Simulation summary

When CsIn₂NpI₆ (R3) is calculated with r2SCAN+U, the magnitude of the Np spin magnetic moment with spin-orbit coupling is 3.74 μB and the total spin moment (SOC included) is 3.89 μB per formula unit.

When double perovskite Ba₂DyReO₆ is calculated with DFT (r2SCAN), the second-order elastic constant C11 is 269 GPa, the second-order elastic constant C12 is 101 GPa and the second-order elastic constant C44 is 62.3 GPa.

When MgBeSn₂P₄ (I4̄) is calculated with r2SCAN shifted to the HSE06 gap, the calculated absorption threshold measured from the band-gap energy is 0.13 eV, the direct absorption onset at α = 10 μm⁻¹ is 2.77 eV, the direct optical absorption coefficient α at λ = 589 nm is 2.2 per μm and the ideal solar cell efficiency for a 0.5 μm thick absorber with direct absorption only is 20.9 %.

We ran DFT (r2SCAN) on Ca₆Au₅ (Immm) and found that its Re(ε) at 633 nm is -9.5 and its imaginary part of the dielectric function at 633 nm is 3.4.

When Sr₂Ir₃Al₉ (C2/c) is calculated with DFT (r2SCAN), the minimum iridium–aluminum bond distance d_min is 2.58 Å and the minimum strontium–aluminum bond distance d_min is 3.09 Å.

We ran DFT (r2SCAN) on Mg2In12Sn5 (C2/m) and found that its DOS at the Fermi level is 0.43 per eV per atom.

When Rb2FeI4 (P21) is calculated with r2SCAN+U+rVV10, the modulus of elasticity in shear is 4.2 GPa, the E-modulus is 11.0 GPa, the transverse contraction ratio is 0.33, the density ρ is 4.06 g/cm^3, the bulk modulus under hydrostatic loading is 10.2 GPa and the universal anisotropic index is 3.8.

When Ca₂Ag₃Al (P6₃/mmc) is calculated with DFT (r2SCAN) (remark: metallic, and in good metals electrons carry most of the heat), the K/μ is 2.06, the longitudinal wave speed cL is 4.31 km s⁻¹, the transverse elastic wave velocity vt is 2.34 km s⁻¹, the average sound speed v_avg is 2.61 km s⁻¹, the ΘD is 280 K and the κL,min is 0.65 W m⁻¹ K⁻¹.